Q: What does r²SCAN give for the (101) face of lanthanum molybdenum oxide La2MoO6 [I-42m] (La termination above O)?
A: The outward shift δz of outer La atoms with respect to mid-slab is -0.46 angstrom.

Q: What does r²SCAN give for the (110) face of dysprosium nickel boride Dy2Ni3B6 [Cmmm] (2 B termination above Dy)?
A: The surface energy per unit area is 2.57 J/m2.

Task: estimate the HSE06 result for MoO(P2O7) [C2/m].
Answer: computed single-layer band gap 2.78 eV

Q: What does HSE06 give for the (Re_W + V_W) complex in 2H-S2W (remark: Re_W–v_W(-3) may not be converged)?
A: The total spin moment for q = -3 is 0 μ_B.

Task: estimate the r²SCAN on a learned potential's paths result for Ru interstitial migration in L12 NbRu3 (path: the easiest).
Answer: activation energy for migration 0.56 eV

Q: What does HSE06 give for the (Be_In + H_i) complex in zinc-blende InP?
A: The binding energy of the complex for (Be_In-H_i)[0] formed from Be_In[-1] + H_i[+1] (energy released on pairing) is 0.87 eV.

Q: What does HSE06 give for the (10-11) face of scandium gallium oxide Sc3GaO6 [R-3] (a half layer of Sc termination above O and O, from the bulk band edges)?
A: The electron affinity (EA) is 0.46 eV.

Q: What does HSE06 give for the (Ca_Hf + Sc_Hf) complex in monoclinic HfO2 [P2_1/c] (remark: the host may rearrange around Ca_Hf–Sc_Hf(-1))?
A: The (-1/-3) thermodynamic transition level above the valence band edge is 1.63 eV and the (-1/-3) thermodynamic transition level below the conduction band edge is 4.06 eV.

Task: estimate the r²SCAN+rVV10 result for AcIS [R-3m].
Answer: exfoliation energy 10.4 meV Å⁻², E_exfol/atom 36 meV atom⁻¹ and ionisation energy of the monolayer 6.74 eV

Task: estimate the r²SCAN with HSE06 band edges result for an O_i center in ordered Mg0.25Zn0.75O [Cm] (in the growth that favours it most) (remark: further charges may be stable).
Answer: defect formation energy at mid-gap 2.65 eV

Q: What does r²SCAN with HSE06 band edges give for Ni on Si's site in zinc-blende GeSi [F-43m] (remark: further charges may be stable)?
A: The (0/-1) thermodynamic transition level above the valence band edge is 0.59 eV, the (0/-1) thermodynamic transition level below the conduction band edge is 0.51 eV, the (-1/-2) thermodynamic transition level above the valence band edge is 1.07 eV and the (-1/-2) thermodynamic transition level below the conduction band edge is 0.03 eV.

Q: What does HSE06 give for a P_N center in calcium vanadium nitride Ca3VN3 [Cmcm] (site 8g at 0.19 0.62 0.25)?
A: The (+1/0) thermodynamic transition level above the valence band edge is 0.22 eV, the (+1/0) thermodynamic transition level below the conduction band edge is 1.67 eV, the (0/-1) thermodynamic transition level above the valence band edge is 1.86 eV and the (0/-1) thermodynamic transition level below the conduction band edge is 0.03 eV.